First-principles data

[GLLB-SC] W3Se2S3Te (Cm, monoclinic): computed band gap = 1.44 eV
[MS-B86bl] ScCoC2 (P4/nmm, tetragonal): computed band gap = 0.00 eV
[DFT-PBEsol] Cr8Co (C2/m, monoclinic): computed band gap = 0.00 eV
[DFT-r2SCAN] TiV2Mo (Fm-3m, cubic), (110) slab, 8.6 Å thick: computed band gap = 0.00 eV